{"compound": "SiHI₂(ads) → SiI₂(ads) + H(ads) on Si-terminated Mo₃Si(110)", "method": "r²SCAN+rVV10//rev-vdW-DF2", "remark": "the same calculation in rev-vdW-DF2 missed its lab check", "activation energy from the adsorbed reactant [eV]": 0.54}
{"compound": "dissociation of adsorbed CH₃NHCHCH₂ into adsorbed CH₃NHCHCH and H on the Co/Si-terminated CoSi(100) surface", "method": "rev-vdW-DF2", "remark": "this method missed its lab check", "activation energy from the adsorbed reactant [eV]": 1.00, "Ea,app (from the gas-phase reactant) [eV]": -0.81}
{"compound": "reaction CpH* → (Cp)* + H* on Al-terminated θ-CuAl2(001)", "method": "optB88-vdW//rev-vdW-DF2", "remark": "the same calculation in rev-vdW-DF2 missed its lab check", "activation energy from the adsorbed reactant [eV]": 1.06, "Ea,app (from the gas-phase reactant) [eV]": -0.52}
{"compound": "CH₃CHCH(ads) → CH₃CCH(ads) + H(ads) on Si-terminated NbSi₂(10-12)", "method": "rev-vdW-DF2", "remark": "this method missed its lab check", "activation energy from the adsorbed reactant [eV]": 0.69}
{"compound": "*HCN → *CN + *H over Ru(10-11)", "method": "RPBE//rev-vdW-DF2", "activation energy from the adsorbed reactant [eV]": 0.50, "Ea,app (from the gas-phase reactant) [eV]": -1.09}
{"compound": "dissociation of adsorbed CH₃CHCH into adsorbed CH₃CCH and H on the Al/Co-terminated CoAl(110) surface", "method": "RPBE//rev-vdW-DF2", "activation energy from the adsorbed reactant [eV]": 0.69}
{"compound": "SiBr₃N(CH₃)₂(ads) → SiBr₂N(CH₃)₂(ads) + Br(ads) on Si-terminated tetragonal WSi₂(112)", "method": "r²SCAN+rVV10//rev-vdW-DF2", "remark": "the same calculation in rev-vdW-DF2 missed its lab check", "activation energy from the adsorbed reactant [eV]": 0.64, "Ea,app (from the gas-phase reactant) [eV]": -0.49}
{"compound": "surface reaction Al(CH₃CH(CH₂)CH₃)2F(ads) → Al(CH₃CH(CH₂)CH₃)F(ads) + CH₃CH(CH₂)CH₃(ads) on RhAl(110) with mixed Al/Rh termination", "method": "RPBE//rev-vdW-DF2", "activation energy from the adsorbed reactant [eV]": 0.20, "Ea,app (from the gas-phase reactant) [eV]": -0.13}
{"compound": "the reaction HCOOH* → CHOH* + O* on Mo(110) precovered with 10.7 O per nm²", "system": "1.12 nm² cell", "method": "r²SCAN+rVV10//rev-vdW-DF2", "remark": "the same calculation in rev-vdW-DF2 missed its lab check on clean surfaces' barriers; the layer rearranges into a lower form than its reference; the layer has a lower arrangement that the search missed; the barrier may be far too high, as the path may not begin at the reactant's lowest pose; counts from the reactant's rearranged layer; the top may be too high, as its layer is in a higher form than the reactant's", "activation energy from the adsorbed reactant [eV]": 1.23}
{"compound": "H scission step AlH₂(N(CH₃)₃)* → AlH(N(CH₃)₃)* + H* on the (110) facet of W", "method": "rev-vdW-DF2", "remark": "this method missed its lab check", "activation energy from the adsorbed reactant [eV]": 0.11}
{"compound": "elementary step (CH₃)₃CNH₂* → (CH₃)₃CNH* + H* on β-Mo₂N(001) (Mo/N termination)", "method": "r²SCAN+rVV10//rev-vdW-DF2", "remark": "the same calculation in rev-vdW-DF2 missed its lab check", "activation energy from the adsorbed reactant [eV]": 1.08, "Ea,app (from the gas-phase reactant) [eV]": -0.67}
{"compound": "the reaction cyclo[CCHCCHCH]* → CHCCHCHC* on N-terminated ε-TaN(10-11)", "method": "RPBE//rev-vdW-DF2", "activation energy from the adsorbed reactant [eV]": 1.12}
{"compound": "the reaction Mo(C6H6)2* → Mo(C6H6)* + C6H6* on Si-terminated tetragonal MoSi2(112)", "method": "RPBE//rev-vdW-DF2", "remark": "the path may rise further; only an estimate, as no saddle converged; the reactant is unbound in this method, so this means little", "activation energy from the adsorbed reactant [eV]": 2.03}
{"compound": "*CCHCHCCHCHC → *CCHCHCCHCC + *H over Rh(211)", "method": "optB88-vdW//rev-vdW-DF2", "remark": "the same calculation in rev-vdW-DF2 missed its lab check", "activation energy from the adsorbed reactant [eV]": 1.34}
{"compound": "fragmentation of adsorbed SiCl2SiCl3 into SiCl3 and SiCl2 adspecies on Si-terminated TiSi2(111), Strukturbericht C54", "method": "RPBE//rev-vdW-DF2", "activation energy from the adsorbed reactant [eV]": 0.61}
{"compound": "the reaction CHNH* → HCN* + H* on Co(0001)", "method": "optB88-vdW//rev-vdW-DF2", "remark": "the same calculation in rev-vdW-DF2 missed its lab check", "activation energy from the adsorbed reactant [eV]": 1.19}